Simulation summary

low-density amorphous structure of InGaZnO$_{4}$ at 4.75 grams per cubic centimetre, O atom (bonded to 3 In; 2.68 Å from the defect) at interstitial H (charge -1; as H on metal; nearest metals Ga at 1.7 Å, In at 2.0 Å, In at 2.4 Å, In at 3.2 Å and Ga at 3.4 Å) by HSE06 on r2SCAN geometries (remark: such values missed their lab check; a learned potential made the glass; usually not the lowest form at this charge) => quadrupole coupling C_Q of ¹⁷O 3.85 MHz
C in Fd-3m, Ag on C's site, in its lowest form at each charge by DD-r2SCAN (remark: the spin is unsure) => relaxation volume (charge +1, Fermi level at the valence band top) 13.4 Å³, relaxation volume (charge +1, Fermi level at the conduction band bottom) 14.2 Å³, slope of the formation energy with tensile biaxial strain in the (001) plane (charge +1, Fermi level at the valence band top) -699 meV/%, slope of the formation energy with tensile strain under uniaxial stress along [110] (charge +1, Fermi level at the valence band top, minimum over orientations) -394 meV/%, slope of the formation energy with tensile strain under uniaxial stress along [110] (charge +1, Fermi level at the valence band top, maximum over orientations) -297 meV/%
P21/c monoclinic Hf$_{0.5}$Zr$_{0.5}$O$_{2}$ with 6.25% Al and 3.12% Si cation-site substitution and 1.56% compensating O-site vacancies, stress-free, one quasi-random Zr15Hf14Al2SiO63 cell by HSE06 on r2SCAN+rVV10 geometries (remark: not checked against measurements; the polar phase is strongly distorted) => energy relative to the polar Pca21 phase -56.5 meV per formula unit
process ReF$_{6}$(g) + e⁻ → ReF$_{5}$(g) + F⁺(g) + 2e⁻ by r2SCAN-D4//ωB97X-D3(BJ) (remark: not checked against measurements) => thermochemical threshold energy at 0 K 21.98 eV
tin at the Σ19 (116)[1-10] symmetric tilt boundary of body-centered cubic Mo, one solute atom per 0.61 nm² by RPBE (remark: only its sign in r2SCAN was checked against measurements) => Rice-Wang change in the work of separation per solute atom (negative if embrittling) (solute at its most stable site on either fracture surface) -1.59 eV
wurtzite zinc(II) oxide in P6$_{3}$mc, no. 186, Cl$_\text{i}$ center by r²SCAN => distance from the Cl atom to its nearest neighbour, O (charge +1) 1.69 Å, distance from the Cl atom to its nearest neighbour, O (charge 0) 2.20 Å, distance from the Cl atom to its nearest neighbour, Zn (charge -1) 2.17 Å
a stack of α-In2Se3-type In2S3 (fourfold side up), α-In2Se3-type In2S3 (fourfold side down) and α-In2Se3-type In2S3 (fourfold side down) (bottom to top) in AcBbA BcCaB CaAbC stacking, sites lettered from the bottom, anions in capitals by optB86b-vdW (remark: not checked against measurements; rough, as the gap is nearly or fully closed) => interlayer binding energy (per interface) 19.47 meV/Å², electrostatic potential step (vacuum above minus below) -1011.9 mV, out-of-plane 2D polarization (positive upward) -8.960 pC/m
adsorbed Si$_{2}$H$_{6}$ + adsorbed I → adsorbed SiH$_{3}$SiH$_{2}$ + adsorbed HI on Si-terminated tetragonal MoSi$_{2}$(112) by rev-vdW-DF2 (remark: this method missed its lab check) => activation barrier from the separately adsorbed reactants 1.07 eV
gallium(III) arsenide (GaAs) in F-43m, no. 216, ordered alloy with Be on 1 of 8 Ga sites, neutral Ga7BeAs8 cell of symmetry F-43m, in tension along [111], other stresses relaxed by r²SCAN => distance between the Be-As neighbours that the load stretches most (at 0% tensile strain) 2.295 Å, distance between the Be-As neighbours that the load stretches most (at 1% tensile strain) 2.311 Å, distance between the Be-As neighbours that the load stretches most (at 2.5% tensile strain) 2.333 Å, distance between the Be-As neighbours that the load stretches most (at 5% tensile strain) 2.376 Å, distance between the Be-As neighbours that the load stretches most (at 7.5% tensile strain) 2.442 Å, distance between the Be-As neighbours that the load stretches most (at 10% tensile strain) 2.529 Å
amorphous SiO2 with 4.1 OH per nm², reaction O-[C3H9Si]* + Ta(NMe2)5 → O-Ta(NMe2)4* + [C3H9Si]NMe2 (Ta(NMe2)5 = pentakis(dimethylamido)tantalum) at a full inhibitor layer of (dimethylamino)trimethylsilane (bound by SiMe3(NMe2) + H* → SiC3H9* + C2H7N; 2.8 per nm²), less one molecule per cell,, 1.45 nm² cell, gas at 10 Pa by transition-state theory on ωB97M-V//r2SCAN+rVV10 (remark: not checked against measurements; a higher saddle may lie on the way; one patch of a glass that a learned potential made; the slab has a lower form; with estimated vibrations) => log10 of the net rate per site in s⁻¹, ignoring competing reactions (150 °C) -29.3, log10 of the net rate per site in s⁻¹, ignoring competing reactions (250 °C) -24.5, log10 of the net rate per site in s⁻¹, ignoring competing reactions (350 °C) -21.3
polar orthorhombic (Pca21) Hf$_{0.25}$Zr$_{0.75}$O$_{2}$, stress-free, one quasi-random Zr24Hf8O64 cell, uniform polarization reversal with oxygen crossing the cation planes, through Pbcm by r2SCAN+rVV10 => volume per cation site (at the transition state) 32.83 Å³, calculated band gap (at the transition state) 4.58 eV
clean (111) facet of Ir, butanethiol adsorbed, 1.02 nm² cell, gas at 10 Pa by transition-state theory on r2SCAN+rVV10 => log10 of the equilibrium fractional coverage by the intact molecule, ignoring reactions (250 °C) 0.0
transformation of HCl plus InCl$_{2}$(SbH$_{2}$)(H$_{2}$O) into InCl$_{3}$(H$_{2}$O) plus SbH$_{3}$ under aqueous conditions, undissociated molecules at 1 mol/L in pure water, no explicit solvent by LC-ωPBE-D3(BJ)/SMD//B3LYP-D4 (remark: checked against only a few measurements) => Gibbs energy of reaction at 25 °C -20.3 kJ/mol
Ru(0001), with a quarter layer of O in hcp hollows (2×2), N atom (in C2H6N; bonded to 2 C, and to Ru of the surface) of reacted Sn(NMe2)4 (split into C6H18N3Sn (on Ru) and C2H6N (on Ru)), coverage 0.99 per nm² by r2SCAN ΔSCF on r2SCAN+rVV10 geometries (remark: its lab check passed, but had no case like this; other products may be lower) => core-level N 1s binding energy (from the Fermi level, calibrated to one measured line) 397.28 eV
gaseous Y(OMe)3⁻, doublet, anion of: trimethoxoyttrium by ωB97X-D3(BJ) => Hirshfeld charge on the Y atom 0.26 e, Hirshfeld charge on each methoxo ligand -0.42 e, Hirshfeld spin population on the Y atom 0.93, Hirshfeld spin population on each methoxo ligand 0.02
tantalum disilicide (TaSi$_{2}$) in P6$_{2}$22, no. 180, Ag$_\text{i}$ center by optB86b-vdW on r2SCAN geometries (remark: not checked against measurements) => solution energy (against bulk Ag) 5.30 eV
He/1H-WS$_{2}$ (one He atom, free-standing monolayer, one top-side V_S) by r2SCAN+rVV10 => zero-point correction to the energy relative to the free gas (at the transition state for passing through) 0.119 eV
substitutional P on one S site with an adjacent S vacancy on the opposite side of free-standing monolayer 2H-MoS$_{2}$ by HSE06 (remark: not checked against measurements) => binding energy (positive if they attract) (between neutral defects) 0.24 eV
a 2-atom Cu cluster on bare monoclinic HfO2(-111), lowest form found, unreacted with the surface by r2SCAN+rVV10 (remark: this method missed its lab check) => binding energy per atom against isolated adatoms (positive if bound) 0.82 eV, energy to detach one atom as an isolated adatom 1.65 eV, energy per atom relative to the bulk metal 1.64 eV, binding energy per atom against free atoms (positive if bound) 2.49 eV
Σ41 (910)[001] symmetric tilt grain boundary in bcc W by RPBE (remark: the same calculation in r2SCAN missed its lab check; may depend on the cell's size) => grain boundary energy 1.791 J/m²
a single Cu adatom on Ta(110) with Co in a quarter of its top layer by RPBE (remark: not checked against measurements; the slab's magnetism may be an artefact; the added element's arrangement is assumed) => hopping diffusion barrier in the easiest direction 0.475 eV, barrier for exchange with a surface atom 0.817 eV
AlSb in F-43m, Si on Sb's site, charge -1, no free-carrier scattering, 1e20 defects/cm³ by PBEsol (partly with r2SCAN force constants) + T-matrix and Boltzmann transport (remark: the same calculation in r2SCAN missed its lab check on dopants that give free carriers; the defect's scattering is probably a little low) => lattice thermal conductivity at 300 K (free paths limited by boundaries to 20 nm) 4.03 W/(m K), lattice thermal conductivity at 300 K (free paths limited by boundaries to 100 nm) 8.29 W/(m K), lattice thermal conductivity at 300 K (free paths limited by boundaries to 1000 nm) 16.2 W/(m K)
amorphous In-Ga oxide (In:Ga = 3:1), O atom (bonded to 3 In and 1 Ga; 3.04 Å from the defect) at interstitial H (charge -1; as H on metal; nearest metals In at 1.8 Å, In at 2.0 Å, Ga at 2.4 Å, In at 2.9 Å and In at 3.5 Å) by r²SCAN (remark: such values missed their lab check; a learned potential made the glass; usually not the lowest form at this charge; includes a lasting rearrangement of the glass) => quadrupole coupling C_Q of ¹⁷O 3.27 MHz, field-gradient asymmetry η 0.34
oxidative reaction of CH3C(O)OOH with the Si–Si linkage of the silicon model cluster Si(SiH$_{3}$)(OH)F–SiH$_{3}$ in aqueous medium, 3 further explicit waters, etchant at 1 mol/L, multistep oxidation by r2SCAN-D4/SMD//B3LYP-D4 (remark: this method missed its lab check) => Gibbs energy barrier at 25 °C (largest rise from the reactants or any minimum reached first) 33.7 kJ/mol, log10 of the Eyring rate per bond in s⁻¹ (25 °C, 1 mol/L of etchant) 6.9